Simulation summary

r2SCAN+rVV10 gives a surface Ru atom (bonded to 6 Al and 4 Ru, and to 2 C and Ru of the adsorbate; 0.2 Å above the adsorbate-free surface's top heavy atom) beside reacted Ru(EtCp)2 (split into C14H17Ru (on Al and Ru) and H (on Ru)) on clean RuAl(110) slab (coverage 1.00 per nm²) (remark: other products may be lower) a distance from Ru to its nearest bonded Al neighbour of 2.58 angstrom, a longest Ru–Al bond length of 2.75 angstrom, a Ru-Ru bond length (min) of 2.96 angstrom, a length of the longest ruthenium–ruthenium bond of 3.14 angstrom, a shortest Ru–C bond length to the adsorbate of 2.12 angstrom and a d_max(Ru–C_ads) of 2.33 angstrom.